Simulation summary

[transition-state theory on optB88-vdW//r2SCAN+rVV10] bare platinum(111), reaction [C4H9O3P]H* + MoO2Cl2 → [C4H9O3P]MoO2Cl* + HCl at a full inhibitor layer of butylphosphonic acid (bound by BuPO3H2 → PC4H10O3* + ½ H2; 4.8 per nm²), at a gas pressure of 10 Pa, in a 1.67 nm² simulation cell (remark: not checked against measurements; a chelated product may be lower; with estimated vibrations): log₁₀ of the net reaction rate per surface site (s⁻¹) at 250 °C, side reactions ignored = -2.1, log₁₀ of the net reaction rate per surface site (s⁻¹) at 400 °C, side reactions ignored = -1.7, log₁₀ of the net reaction rate per surface site (s⁻¹) at 550 °C, side reactions ignored = -1.4
[transition-state theory on r2SCAN+rVV10] bare copper(111), reaction Ru(tmm)(CO)3 → Ru(tmm)(CO)2* + CO* (Ru(tmm)(CO)3 = tricarbonyl(trimethylenemethane)ruthenium), at a gas pressure of 10 Pa, in a 0.88 nm² simulation cell (remark: this method missed its lab check on sticking probabilities; a lower, reacted state exists; an approximate top, which may be no true saddle; the product can fall back, so it assumes a further step that takes 1 s): log₁₀ of the net reaction rate per surface site (s⁻¹) at 150 °C, side reactions ignored = 4.2, log₁₀ of the net reaction rate per surface site (s⁻¹) at 250 °C, side reactions ignored = 2.7, log₁₀ of the net reaction rate per surface site (s⁻¹) at 350 °C, side reactions ignored = 0.2, log₁₀ of the net reaction rate per surface site (s⁻¹) at 450 °C, side reactions ignored = -1.6
[transition-state theory on optB88-vdW//r2SCAN+rVV10] (111)-oriented TiN terminated by a full monolayer of NH instead of the next plane of nitrogen, reaction N-H* + MoF6 → N-MoF5* + HF, at a gas pressure of 10 Pa, in a 0.93 nm² simulation cell (remark: r2SCAN+rVV10 missed its lab check on sticking probabilities; crowded by its periodic images; the adsorbed molecule is an ion): log₁₀ of the net reaction rate per surface site (s⁻¹) at 150 °C, side reactions ignored = -9.4, log₁₀ of the net reaction rate per surface site (s⁻¹) at 250 °C, side reactions ignored = -5.6, log₁₀ of the net reaction rate per surface site (s⁻¹) at 350 °C, side reactions ignored = -2.9, log₁₀ of the net reaction rate per surface site (s⁻¹) at 450 °C, side reactions ignored = -1.1
[transition-state theory on ωB97M-V//r2SCAN+rVV10] a-HfO₂ slab with 6.7 surface OH per nm², reaction [CHO2]* + HfCl4 → Cl* + [CHO2]HfCl3* at a full inhibitor layer of HCOOH (bound by HCOOH + OH* → CHO2* + H2O; 6.7 per nm²), at a gas pressure of 10 Pa, in a 1.19 nm² simulation cell (remark: not checked against measurements; from a constrained structure, not a true saddle; in the adsorbed product the ligand only bridges to the surface; no saddle was found; one patch of a glass that a learned potential made; the product can fall back, so it assumes a further step that takes 1 s; with estimated vibrations): log₁₀ of the net reaction rate per surface site (s⁻¹) at 150 °C, side reactions ignored = 2.3, log₁₀ of the net reaction rate per surface site (s⁻¹) at 250 °C, side reactions ignored = -0.3, log₁₀ of the net reaction rate per surface site (s⁻¹) at 350 °C, side reactions ignored = -2.4
[transition-state theory on ωB97M-V//r2SCAN+rVV10] a-Si₃N₄ surface at coverages of 4.3 nm⁻² for F and 4.3 nm⁻² for NH, reaction RuCp2 → Ru(C5H5)* + C5H5* (opening one of the surface's Si-N bonds; RuCp2 = bis(cyclopentadienyl)ruthenium), at a gas pressure of 10 Pa, in a 1.16 nm² simulation cell (remark: r2SCAN+rVV10 missed its lab check on sticking probabilities; a higher saddle may lie on the way; crowded by its periodic images; its edge-sharing tetrahedra may be unusually reactive; one patch of a glass that a learned potential made; the product can fall back, so it assumes a further step that takes 1 s; the saddle covers only part of the step; the slab has a lower form; with estimated vibrations): log₁₀ of the net reaction rate per surface site (s⁻¹) at 150 °C, side reactions ignored = -37.9, log₁₀ of the net reaction rate per surface site (s⁻¹) at 250 °C, side reactions ignored = -33.1, log₁₀ of the net reaction rate per surface site (s⁻¹) at 350 °C, side reactions ignored = -29.8, log₁₀ of the net reaction rate per surface site (s⁻¹) at 450 °C, side reactions ignored = -27.4
[transition-state theory on optB88-vdW//r2SCAN+rVV10] a-SiO₂ slab with 4.1 surface OH per nm², reaction O-H* + RuCpEt(CO)2 → O-Ru(C5H5)(CO)2* + C2H6 (RuCpEt(CO)2 = dicarbonyl(cyclopentadienyl)(ethyl)ruthenium) at a full inhibitor layer of acetic acid (bound by AcOH + OH* → C2H3O2* + H2O; 3.4 per nm²), less one molecule per cell,, at a gas pressure of 10 Pa, in a 1.45 nm² simulation cell (remark: not checked against measurements; one patch of a glass that a learned potential made; the slab has a lower form; with estimated vibrations): log₁₀ of the net reaction rate per surface site (s⁻¹) at 150 °C, side reactions ignored = -8.0, log₁₀ of the net reaction rate per surface site (s⁻¹) at 250 °C, side reactions ignored = -6.7, log₁₀ of the net reaction rate per surface site (s⁻¹) at 350 °C, side reactions ignored = -5.8
[transition-state theory on rev-vdW-DF2//r2SCAN+rVV10] bare tungsten(110), reaction MoCp2H2 → C10H11Mo* + H* (by C-H scission; MoCp2H2 = bis(cyclopentadienyl)dihydridomolybdenum) at a full inhibitor layer of butanethiol (bound by BuSH → C4H9S* + ½ H2; 6.1 per nm²), at a gas pressure of 10 Pa, in a 1.48 nm² simulation cell (remark: not checked against measurements; from a constrained structure, not a true saddle; the final products' energy is unknown; with estimated vibrations): log₁₀ of the net reaction rate per surface site (s⁻¹) at 150 °C, side reactions ignored = -70.4, log₁₀ of the net reaction rate per surface site (s⁻¹) at 250 °C, side reactions ignored = -57.1, log₁₀ of the net reaction rate per surface site (s⁻¹) at 350 °C, side reactions ignored = -48.1
[transition-state theory on optB88-vdW//r2SCAN+rVV10] bare ruthenium(0001), reaction [C6H8]H* + RuO4 → [C6H8]ORuO2(OH)* at a full inhibitor layer of 1-hexyne (bound by BuCCH → C6H9* + ½ H2; 6.3 per nm²), at a gas pressure of 10 Pa, in a 1.57 nm² simulation cell (remark: not checked against measurements; an unconfirmed saddle; its electronic state is in doubt; the adsorbed precursor is ionized, so this holds only at about one per cell; with estimated vibrations): log₁₀ of the net reaction rate per surface site (s⁻¹) at 150 °C, side reactions ignored = -5.1, log₁₀ of the net reaction rate per surface site (s⁻¹) at 250 °C, side reactions ignored = -4.2, log₁₀ of the net reaction rate per surface site (s⁻¹) at 350 °C, side reactions ignored = -3.6
[transition-state theory on rev-vdW-DF2//r2SCAN+rVV10] hydroxylated wurtzite ZnO(0001) (5.6 bridging OH/nm²), reaction Ru(dmbd)(CO)3 → RuC9H10O3* (in which the surface's O-H bond parts; Ru(dmbd)(CO)3 = tricarbonyl(2,3-dimethylbutadiene)ruthenium), at a gas pressure of 10 Pa, in a 1.08 nm² simulation cell (remark: this method missed its lab check on sticking probabilities; a lower, reacted state exists; the polar slab has an unscreened field; the product can fall back, so it assumes a further step that takes 1 s): log₁₀ of the net reaction rate per surface site (s⁻¹) at 150 °C, side reactions ignored = -6.4, log₁₀ of the net reaction rate per surface site (s⁻¹) at 250 °C, side reactions ignored = -8.4, log₁₀ of the net reaction rate per surface site (s⁻¹) at 350 °C, side reactions ignored = -9.8, log₁₀ of the net reaction rate per surface site (s⁻¹) at 450 °C, side reactions ignored = -10.8
[transition-state theory on HSE06-D3(BJ)//r2SCAN+rVV10] a-InGaZnO₄ slab with 6.9 surface OH per nm², reaction O-H* + Ru(tmm)(CO)3 → O-Ru(CO)3(tmm·H)* (Ru(tmm)(CO)3 = tricarbonyl(trimethylenemethane)ruthenium) at a full inhibitor layer of aniline (bound by aniline + OH* → C6H6N* + H2O; 4.3 per nm²), at a gas pressure of 10 Pa, in a 1.16 nm² simulation cell (remark: not checked against measurements; from a constrained structure, not a true saddle; one patch of a glass that a learned potential made; the final products' energy is unknown; the slab has a lower form; with estimated vibrations): log₁₀ of the net reaction rate per surface site (s⁻¹) at 150 °C, side reactions ignored = -40.1, log₁₀ of the net reaction rate per surface site (s⁻¹) at 250 °C, side reactions ignored = -32.6, log₁₀ of the net reaction rate per surface site (s⁻¹) at 350 °C, side reactions ignored = -27.5
[transition-state theory on HSE06-D3(BJ)//r2SCAN+rVV10] amorphous WO3 with 4.1 OH per nm² (a model of tungsten's native oxide), reaction Mo(PhEt)2 → Mo(PhEt)* + PhEt (Mo(PhEt)2 = bis(ethylbenzene)molybdenum), 1.46 nm² cell, gas at 10 Pa (remark: r2SCAN+rVV10 missed its lab check on sticking probabilities; a lower path may exist; an electron probably moves on adsorption; an upper limit; from a constrained structure, not a true saddle; its electronic state is in doubt; one patch of a glass that a learned potential made; the adsorbed molecule is an ion; with estimated vibrations): log₁₀ of the net reaction rate per surface site (s⁻¹) at 150 °C, side reactions ignored = 0.1, log₁₀ of the net reaction rate per surface site (s⁻¹) at 250 °C, side reactions ignored = 1.2, log₁₀ of the net reaction rate per surface site (s⁻¹) at 350 °C, side reactions ignored = 0.6, log₁₀ of the net reaction rate per surface site (s⁻¹) at 450 °C, side reactions ignored = 0.1
[transition-state theory on rev-vdW-DF2//r2SCAN+rVV10] a-MoO₃ surface (4.1 OH nm⁻²) representing the native oxide of molybdenum, reaction O-[C4H12NSi]* + Hf(NMe2)4 → O-Hf(NMe2)3* + [C4H12NSi]NMe2 (Hf(NMe2)4 = tetrakis(dimethylamido)hafnium) at a full inhibitor layer of bis(dimethylamino)dimethylsilane (bound by SiMe2(NMe2)2 + H* → SiC4H12N* + C2H7N; 2.0 per nm²), less one molecule per cell,, at a gas pressure of 10 Pa, in a 1.46 nm² simulation cell (remark: not checked against measurements; a structure isn't fully relaxed; from a constrained structure, not a true saddle; its electronic state is in doubt; may be too low, as electrons probably enter the slab's coarsely sampled conduction band; one patch of a glass that a learned potential made; other bonds change too; the separated products may be too high; with estimated vibrations): log₁₀ of the net reaction rate per surface site (s⁻¹) at 150 °C, side reactions ignored = -9.5, log₁₀ of the net reaction rate per surface site (s⁻¹) at 250 °C, side reactions ignored = -7.2, log₁₀ of the net reaction rate per surface site (s⁻¹) at 350 °C, side reactions ignored = -6.5